Calculated properties

We ran r²SCAN, of the electrons alone, at long wavelengths on K2CuNbSe4 (space group Fddd, #70) and found that its birefringence is 0.400 and its refractive index n is 2.251.

When Zn2P2Se6 (space group C2/m) is calculated with r²SCAN, of the electrons alone, at long wavelengths, the birefringence is 0.744 and the refractive index n is 2.750.

When Nb2O4(TeO3) (space group C2) is calculated with r²SCAN, of the electrons alone, at long wavelengths, the birefringence is 0.138 and the refractive index n is 2.290.

When cubic Cs2NaLaBr6 is calculated with r²SCAN, of the electrons alone, the birefringence is 0.000 and the refractive index n is 1.707.